With HSE06 ΔSCF on r2SCAN+rVV10 geometries, we obtain for an O atom (in C5HF6O2; bonded to C, and to Hf of the surface) of reacted hexafluoroacetylacetone (enol) (split into C5HF6O2 (on Hf) and H (on O)) on hydroxylated m-HfO2(-111) surface with terminal OH, bridging OH and H2O coverages of 2.3, 2.3 and 2.3 nm⁻² (coverage 0.76 per nm²) (remark: not checked against measurements; other products may be lower) a core-level O 1s binding-energy shift (relative to O bonded to C in gaseous Hhfac) of -2.00 eV.